DFT results

## 3C-SiC, Cl_C, charge +1, defect conc. 1E20 cm-3, w/o free-carrier scattering
PBEsol (partly with r²SCAN force constants) + T-matrix and Boltzmann transport results
remark: the same calculation in r2SCAN missed its lab check on dopants that give free carriers; from a small supercell, whose images affect the defect strongly
mean phonon-defect scattering rate from the mass change alone (2 THz): 0.055 ns⁻¹
mean phonon-defect scattering rate from the mass change alone (3 THz): 0.32 ns⁻¹
mean phonon-defect scattering rate from the mass change alone (4 THz): 1.2 ns⁻¹
mean phonon-defect scattering rate from the mass change alone (6 THz): 12 ns⁻¹
mean phonon-defect scattering rate from the mass change alone (8 THz): 45 ns⁻¹
mean phonon-defect scattering rate from the mass change alone (12 THz): 20 ns⁻¹

## alpha-Ga2O3 [R-3c], N_O, charge -1, defect conc. 1E20 cm-3, w/o free-carrier scattering
HSE06 (partly with r²SCAN force constants) + T-matrix and Boltzmann transport results
remark: the same calculation in r2SCAN missed its lab check on dopants that give free carriers
mean phonon-defect scattering rate from the mass change alone (1.5 THz): 0.00018 ns⁻¹
mean phonon-defect scattering rate from the mass change alone (2 THz): 0.00053 ns⁻¹
mean phonon-defect scattering rate from the mass change alone (3 THz): 0.0023 ns⁻¹
mean phonon-defect scattering rate from the mass change alone (4 THz): 0.0050 ns⁻¹
mean phonon-defect scattering rate from the mass change alone (6 THz): 0.0042 ns⁻¹
mean phonon-defect scattering rate from the mass change alone (8 THz): 0.13 ns⁻¹